[HSE06] Hg2O2HBr [Cmmm]: calculated smallest direct band-gap energy Eg,dir = 2.44 eV, calculated band-gap energy (incl. SOC) = 2.05 eV, calculated minimum direct band gap with spin-orbit coupling = 2.42 eV
[r2SCAN] SrMgZnIn2 [I4mm]: mean Bader charge on strontium atoms = 1.34 e, mean Bader charge on magnesium atoms = 1.21 e, mean Bader charge on zinc atoms = -0.98 e, mean Bader charge on indium atoms = -0.79 e
[r2SCAN+rVV10] K2NaInSb2 [Cmce]: a-axis electron effective mass = 0.24 m_e, electron effective mass me* along the c direction = 0.27 m_e, effective electron mass in the b direction = 0.40 m_e
[r2SCAN+rVV10] MgZn2Br6 [C2/c]: cell volume per atom = 27.1 Å³ per atom